Computed values

Compound	Space group	System	Method	Remark	Substitution energy E<sub>sub</sub> [eV]
sodium hexafluorobismuthate	R-3	Li at the Na position, substitution level 1/4	DFT (r2SCAN)	-	0.1
Zn4STe3	P3m1	Ga substituting for Zn (site 4 of 4), 1 in 16	MACE-MPA-0 (machine-learned potential)	-	0.3
Co6Hf2ZrSi6	Fmmm	Bi substituting for Si (site 2 of 2), 1 in 18	hybrid DFT (HSE06)	-	4.2
Bi<sub>4</sub>GeSnTe<sub>8</sub>	-	Pb at the Bi position (site 2 of 2) in a sheet, substitution level 1/8	DFT (PBEsol)	doubtful	0.3